At the transition-state theory on ωB97M-V//r2SCAN+rVV10 level, tetrakis(tert-butoxo)hafnium adsorbed on a full inhibitor layer of acetic acid (bound by AcOH + NH2* → C2H3O2* + NH3; 4.3 per nm²) on amorphous Si3N4 with surface densities of 4.3 NH2 and 4.3 NH per nm² (10 Pa gas pressure, 1.16 nm² cell) (remark: not checked against measurements; crowded by its periodic images; one patch of a glass that a learned potential made; the slab has a lower form; with estimated vibrations) shows a log10 of the equilibrium site occupancy (fraction of sites) by the intact molecule at 250 °C, neglecting reactions of -7.0.
According to transition-state theory on optB88-vdW//r2SCAN+rVV10, aniline adsorbed on bare Ru(0001) (1.01 nm² cell, gas at 10 Pa) (remark: not checked against measurements) has a log10 of the equilibrium site occupancy (fraction of sites) by the intact molecule at 250 °C, neglecting reactions of 0.0.
According to transition-state theory on r2SCAN+rVV10, TiCl4 adsorbed on native-oxide model for ruthenium consisting of a disordered RuO2 layer on Ru(0001) with 3.8 OH per square nanometre (10 Pa gas pressure, 1.57 nm² cell) (remark: not checked against measurements; a structure isn't fully relaxed; one patch of a glass that a learned potential made; the reference surface relaxed to a lower form) has a log10 of the equilibrium site occupancy (fraction of sites) by the intact molecule at 250 °C, neglecting reactions of 0.0.
At the transition-state theory on optB88-vdW//r2SCAN+rVV10 level, diethyl sulfide adsorbed on W(110) (clean surface) (10 Pa gas pressure, 1.13 nm² cell) (remark: not checked against measurements) shows a log10 of the equilibrium site occupancy (fraction of sites) by the intact molecule at 250 °C, neglecting reactions of 0.0.
At the transition-state theory on rev-vdW-DF2//r2SCAN+rVV10 level, dichlorobis(cyclopentadienyl)hafnium adsorbed on a full inhibitor layer of bis(dimethylamino)dimethylsilane (bound by SiMe2(NMe2)2 + H* → SiC4H12N* + C2H7N; 2.1 per nm²) on amorphous SiO2 with 4.1 OH per nm² (1.45 nm² cell, gas at 10 Pa) (remark: not checked against measurements; one patch of a glass that a learned potential made; the slab has a lower form; with estimated vibrations) shows a log10 of the equilibrium site occupancy (fraction of sites) by the intact molecule at 250 °C, neglecting reactions of -6.9.
According to transition-state theory on HSE06-D3(BJ)//r2SCAN+rVV10, (cyclopentadienyl)tris(dimethylamido)hafnium adsorbed on a full inhibitor layer of ethanol (bound by EtOH + OH* → C2H5O* + H2O; 5.9 per nm²) on amorphous HfO2 surface bearing 6.7 OH groups per nm² (10 Pa gas pressure, 1.19 nm² cell) (remark: not checked against measurements; one patch of a glass that a learned potential made; with estimated vibrations) has a log10 of the equilibrium site occupancy (fraction of sites) by the intact molecule at 250 °C, neglecting reactions of -7.9.
According to transition-state theory on rev-vdW-DF2//r2SCAN+rVV10, (cyclopentadienyl)tris(dimethylamido)hafnium adsorbed on a full inhibitor layer of pivalic acid (bound by tBuCOOH → C5H9O2* + ½ H2; 3.4 per nm²), less one molecule per cell, on Cu(111) (clean surface) (10 Pa gas pressure, 1.48 nm² cell) (remark: not checked against measurements; the inhibitors move aside, over an unknown barrier; with estimated vibrations) has a log10 of the equilibrium site occupancy (fraction of sites) by the intact molecule at 250 °C, neglecting reactions of -7.2.
At the transition-state theory on rev-vdW-DF2//r2SCAN+rVV10 level, MoOCl4 adsorbed on bare C54-TiSi2(001) (1.57 nm² cell, gas at 10 Pa) (remark: not checked against measurements; a lower, reacted state exists; the slab has a lower form) shows a log10 of the equilibrium site occupancy (fraction of sites) by the intact molecule at 250 °C, neglecting reactions of 0.0.
According to transition-state theory on optB88-vdW//r2SCAN+rVV10, MoCl5 adsorbed on a full inhibitor layer of acetic acid (bound by AcOH → C2H3O* + O* + ½ H2; 3.9 per nm²), less one molecule per cell, on Mo(110) (clean surface) (10 Pa gas pressure, 1.54 nm² cell) (remark: not checked against measurements; with estimated vibrations) has a log10 of the equilibrium site occupancy (fraction of sites) by the intact molecule at 400 °C, neglecting reactions of 0.0.
According to transition-state theory on ωB97M-V//r2SCAN+rVV10, bis(ethylcyclopentadienyl)ruthenium adsorbed on a full inhibitor layer of aniline (bound by aniline + OH* → C6H6N* + H2O; 2.3 per nm²), less one molecule per cell, on hydroxylated m-ZrO2(-111) surface (4.5 bridging OH/nm²) (10 Pa gas pressure, 1.33 nm² cell) (remark: not checked against measurements; with estimated vibrations) has a log10 of the equilibrium site occupancy (fraction of sites) by the intact molecule at 250 °C, neglecting reactions of -2.0.
According to transition-state theory on HSE06-D3(BJ)//r2SCAN+rVV10, H2 adsorbed on amorphous Ta2O5 with 4.7 OH per nm², carrying the product of O-H* + Ru(EtCp)2 → O-Ru(EtCp)* + EtCpH (1.27 nm² cell, gas at 10 Pa) (remark: not checked against measurements; one patch of a glass that a learned potential made; the adsorbed molecule has a nearly broken bond; the slab has a lower form) has a log10 of the equilibrium site occupancy (fraction of sites) by the intact molecule at 250 °C, neglecting reactions of -6.1.
At the transition-state theory on optB88-vdW//r2SCAN+rVV10 level, tetrakis(dimethylamido)hafnium adsorbed on a full inhibitor layer of aniline (bound by aniline → C6H6N* + ½ H2; 4.5 per nm²), less one molecule per cell, on bare TiN(100) slab (10 Pa gas pressure, 1.78 nm² cell) (remark: not checked against measurements; with estimated vibrations) shows a log10 of the equilibrium site occupancy (fraction of sites) by the intact molecule at 250 °C, neglecting reactions of -7.5.
According to transition-state theory on ωB97M-V//r2SCAN+rVV10, B2H6 adsorbed on Cl-terminated Si0.5Ge0.5(100)-(2×1) (one Cl per dimer atom) (10 Pa gas pressure, 1.22 nm² cell) (remark: not checked against measurements; one random arrangement of the alloy) has a log10 of the equilibrium site occupancy (fraction of sites) by the intact molecule at 250 °C, neglecting reactions of -8.5.
At the transition-state theory on HSE06-D3(BJ)//r2SCAN+rVV10 level, HfCl4 adsorbed on a full inhibitor layer of bis(dimethylamino)dimethylsilane (bound by SiMe2(NMe2)2 + H* → SiC4H12N* + C2H7N; 1.4 per nm²), less one molecule per cell, on model native oxide of Cu: Cu2O(100), bridging OH coverage 5.6 per nm² (10 Pa gas pressure, 1.43 nm² cell) (remark: not checked against measurements; with estimated vibrations) shows a log10 of the equilibrium site occupancy (fraction of sites) by the intact molecule at 250 °C, neglecting reactions of 0.0.
According to transition-state theory on r2SCAN+rVV10, MoCl5 adsorbed on a full inhibitor layer of pivalic acid (bound by tBuCOOH + OH* → C5H9O2* + H2O; 3.6 per nm²) on amorphous Al2O3 surface bearing 7.2 OH groups per nm² (10 Pa gas pressure, 1.11 nm² cell) (remark: not checked against measurements; one patch of a glass that a learned potential made; the slab has a lower form; with estimated vibrations) has a log10 of the equilibrium site occupancy (fraction of sites) by the intact molecule at 400 °C, neglecting reactions of -10.4.
According to transition-state theory on rev-vdW-DF2//r2SCAN+rVV10, bis(2,4-dimethylpentadienyl)ruthenium adsorbed on AlN(0001) slab in which three of every four top aluminum atoms carry NH2 and the fourth carries NH3 (10 Pa gas pressure, 1.00 nm² cell) (remark: not checked against measurements; the polar slab has an unscreened field) has a log10 of the equilibrium site occupancy (fraction of sites) by the intact molecule at 250 °C, neglecting reactions of -8.4.
At the transition-state theory on r2SCAN+rVV10 level, tetrakis(dimethylamido)hafnium adsorbed on model native oxide of Mo: a-MoO3, 4.1 OH nm⁻² (10 Pa gas pressure, 1.46 nm² cell) (remark: not checked against measurements; an electron probably moves on adsorption; one patch of a glass that a learned potential made) shows a log10 of the equilibrium site occupancy (fraction of sites) by the intact molecule at 250 °C, neglecting reactions of 0.0.
According to transition-state theory on rev-vdW-DF2//r2SCAN+rVV10, tricarbonyl(trimethylenemethane)ruthenium adsorbed on a full inhibitor layer of butanethiol (bound by BuSH → C4H9S* + ½ H2; 5.4 per nm²) on Pt(111) (clean surface) (10 Pa gas pressure, 1.67 nm² cell) (remark: not checked against measurements; with estimated vibrations) has a log10 of the equilibrium site occupancy (fraction of sites) by the intact molecule at 250 °C, neglecting reactions of -11.3.
At the transition-state theory on ωB97M-V//r2SCAN+rVV10 level, tricarbonyl(trimethylenemethane)ruthenium adsorbed on a full inhibitor layer of (dimethylamino)trimethylsilane (bound by SiMe3(NMe2) + H* → SiC3H9* + C2H7N; 2.7 per nm²) on amorphous WO3 with 4.1 OH per nm² (a model of tungsten's native oxide) (1.46 nm² cell, gas at 10 Pa) (remark: not checked against measurements; one patch of a glass that a learned potential made; with estimated vibrations) shows a log10 of the equilibrium site occupancy (fraction of sites) by the intact molecule at 250 °C, neglecting reactions of -9.6.
According to transition-state theory on HSE06-D3(BJ)//r2SCAN+rVV10, H2 adsorbed on a full inhibitor layer of butylphosphonic acid (bound by BuPO3H2 + OH* → PC4H10O3* + H2O; 3.4 per nm²) on amorphous TiO2 surface bearing 4.1 OH groups per nm² (10 Pa gas pressure, 1.46 nm² cell) (remark: r2SCAN+rVV10 missed its lab check on layers' densities and losses; one patch of a glass that a learned potential made) has a log10 of the equilibrium site occupancy (fraction of sites) by the intact molecule at 250 °C, neglecting reactions of -6.8.